spinel CuAl5S8, V_{Al} (q = 0) (6-fold site), 28 atoms per supercell by PBE+D3 (remark: doubtful) => cell spin magnetic moment 0.012 μB, maximum local spin moment 0.003 μB